Computed values

rutile SnO2 [P42/mnm], Ag on Sn's site
functional: DFT-HSE06
remark: a charge may not be stable
lowest stable charge: -2 e

fluorite CaF₂, interstitial titanium
functional: DFT-HSE06
remark: a lower state may be missing; a further charge may be stable; this method missed its lab check
lowest stable charge: 0.00 e

HfZrO4 [P21], interstitial Si, an ordered alloy
functional: r²SCAN with HSE06 band edges
remark: a lower state may be missing; a further charge may be stable; the guest may have taken a host atom's site
lowest stable charge: -4 e

2H-MoS₂ [P6₃/mmc, no. 194], interstitial carbon
functional: DFT-HSE06
remark: a lower state may be missing; a charge may not be stable; this method missed its lab check
lowest stable charge: -2 e

monoclinic ZrO2 [P21/c], interstitial Mn
functional: DFT-HSE06
remark: a lower state may be missing; this method missed its lab check
lowest stable charge: -1 e

HfO2 [P42/nmc], interstitial F
functional: r²SCAN with HSE06 band edges
remark: a lower state may be missing; a further charge may be stable
lowest stable charge: -1 e

ScAl7N8 [Cm], In on Al's site, an ordered alloy, on the 2a site with 4 N neighbours at a mean 1.91 Å
functional: r²SCAN with HSE06 band edges
remark: a charge may not be stable
lowest stable charge: -2 e

2H-WSe₂, beryllium substitutional on tungsten
functional: DFT-HSE06
remark: a lower state may be missing
lowest stable charge: -2 e